Computed values

Task: estimate the r²SCAN result for an interstitial O2 molecule in amorphous In-Zn oxide (In:Zn = 2:1) (at a site beside a void where it rests at charge 0 as a triplet O2 molecule, with O bonded to no metal, and O bonded to no metal, Fermi level at the conduction band minimum, against O2 gas) (remark: a learned potential made the glass; not checked against measurements, and a related check on crystals missed; without dispersion; one site in one model).
Answer: formation energy of the defect in the 0 charge state 0.88 eV, formation energy of the defect in the -1 charge state 0.21 eV and formation energy of the defect in the -2 charge state -0.18 eV

Task: estimate the r2SCAN+rVV10//rev-vdW-DF2 result for Rh(111) with adsorbed CH2NC (remark: the same calculation in rev-vdW-DF2 missed its lab check; the slab's lower magnetic state isn't used).
Answer: formation energy relative to CH4(g), NH3(g) and H2(g) 3.16 eV